Crystal & Symmetry & Method & Result \\
\hline
triclinic C$_{26}$H$_{32}$N$_2$O$_8$ & P$\bar{1}$ & r2SCAN+rVV10 & electron mass (along a) 2.2 m_e; electron mass (at 8° from b) 40 m_e \\
orthorhombic MoCrRuPt & Pmmm & r2SCAN meta-GGA & electrons per atom (filled shells, Pt 5d) 8.8; band centre from the Fermi level (filled shells, Pt 5d) -4.31 eV \\
orthorhombic Cs$_2$CoTiS$_4$ & Fddd & r2SCAN+rVV10 & mean Bader charge (Cs) 0.83 e; mean Bader charge (Co) 0.85 e; mean Bader charge (Ti) 1.73 e; mean Bader charge (S) -1.06 e \\
orthorhombic Sr$_3$AgIn & Cmcm & r2SCAN meta-GGA & width of hyperbolic range 0.00 eV; mean interband ε2 from 800 to 2500 nm 27 \\